[PBE] orthorhombic HfZrCN(100) [No. 31], thickness t = 8.1 Å: work function = 3.54 eV
[LDA] rhombohedral ZnIn2S4, nanosheet, layer number N = 1: cleaving energy = 0.64 J m-2
[LDA] awaruite (Ni3Fe), (111) facet, thickness t = 4.0 Å (remark: doubtful): near-Fermi-level density of states (DOS, window half-width ≈ 0.2 eV) = 1.124 states/eV per atom, degree of spin polarisation around E_F = -71.54 %
[PBE] tetragonal Ti5C2N3 [No. 139]: near-Fermi-level density of states (DOS, window half-width ≈ 0.4 eV) = 0.346 states/eV per atom
[r2SCAN] Cd3SeTe2 [C2], neutral Te-on-Cd antisite (next to 2 Se and 2 Te), 24-atom cell, from the pure elements: energy of formation = 2.10 eV
[RPBE] Sb2Te3, nanosheet: electron affinity = 4.22 eV
[r2SCAN] rhombohedral Cd2HgZn2S5 [No. 160], neutral cadmium vacancy (site 2 of 2), 30-atom simulation cell, with respect to the elemental phases: energy of formation = 3.98 eV
[r2SCAN] zinc-blende InP [F-43m], (110) surface, 12.6 Å film: electron affinity = 3.98 eV [experiment: electron affinity = 4.38 eV (single crystal, (110) face, photoelectric threshold minus gap)]
[PBEsol] monoclinic K2SbNbO6 [No. 6], neutral hydrogen interstitial defect, 30-atom simulation cell, with respect to the elemental phases: energy of formation = 0.11 eV
[PBEsol+D3(BJ)] willemite-II Si3N4, neutral hydrogen interstitial defect, 28-atom supercell, Si-rich conditions (remark: doubtful: it includes the strain energy of another functional's geometry): energy of formation = 2.59 eV
[HSE06] PbSb2Te4 [R-3m], sheet, 1 layer: electron affinity = 4.23 eV
[r2SCAN] orthorhombic TaW(010) [No. 67], thickness t = 4.6 Å: surface energy = 3.00 J m-2